Simulation summary

Mg2Zn4SeTe5 (space group P3m1)
functional: PBEsol
bulk modulus: 46 GPa

tetragonal AgFeO₄ (space group I-4, No. 82)
functional: PBEsol
bulk modulus: 18 GPa

Ti3VSi2 (space group Cmmm)
functional: PBEsol
bulk modulus: 154 GPa

NiCu3Al2 (space group P-3m1)
functional: PBEsol
bulk modulus: 142 GPa

trigonal TiSn₂S₃Se₃ (space group P3m1, No. 156)
functional: rVV10
bulk modulus: 36 GPa

SnGeSi4 (space group P3m1)
functional: PET-OMAD-S (machine-learned potential)
bulk modulus: 72 GPa

cubic Ru₇Co (space group Fm-3m, No. 225)
functional: PBEsol
bulk modulus: 333 GPa

rhombohedral In₂LuRbI₆ (space group R3, No. 146)
functional: PBEsol
bulk modulus: 12 GPa

monoclinic AuK₅Cl₄ (space group C2/m, No. 12)
functional: PBEsol
bulk modulus: 17 GPa

trigonal TaHf₂C₃ (space group P-3m1, No. 164)
functional: r2SCAN
bulk modulus: 282 GPa

rhombohedral Hg₃CdSTe₃ (space group R3m, No. 160)
functional: PET-MAD-S 1.6 (machine-learned potential)
bulk modulus: 42 GPa

tetragonal PdMoTa₂ (space group P4/mmm, No. 123)
functional: BEEF-vdW
bulk modulus: 206 GPa

cubic CuLiS (space group F-43m, No. 216)
functional: SG4
bulk modulus: 78 GPa

hexagonal CuAgV₄C₂ (space group P-6m2, No. 187)
functional: PET-MAD-S 1.6 (machine-learned potential)
bulk modulus: 159 GPa

tetragonal CuScLa₂ (space group P4mm, No. 99)
functional: PET-OMat-S (machine-learned potential)
bulk modulus: 38 GPa

monoclinic ScSr₂SbO₆ (space group C2/m, No. 12)
functional: PBEsol
bulk modulus: 154 GPa

orthorhombic Li₂Ge (space group Cmcm, No. 63)
functional: HSE06
bulk modulus: 38 GPa

rock-salt GaP (space group Fm-3m)
functional: PBEsol
bulk modulus: 100 GPa
experimental value: GaP (cubic, F-43m): bulk modulus 89 GPa

monoclinic In₂CaS₃O (space group Cm, No. 8)
functional: SevenNet-l3i5 (machine-learned potential)
bulk modulus: 52 GPa

Heusler InCu₂Zr, at 2 GPa
functional: PET-OMAD-S (machine-learned potential)
bulk modulus: 129 GPa

monoclinic ZnLiNaSeS (space group Cm, No. 8)
functional: PBEsol
bulk modulus: 39 GPa

cubic Pd₂P (space group Fm-3m, No. 225)
functional: HSE06
bulk modulus: 174 GPa

hexagonal Ti₂CAs (space group P6₃/mmc, No. 194)
functional: PBEsol
bulk modulus: 182 GPa

monoclinic V₂Se₅ (space group C2/c, No. 15)
functional: PET-OMat-S (machine-learned potential)
bulk modulus: 57 GPa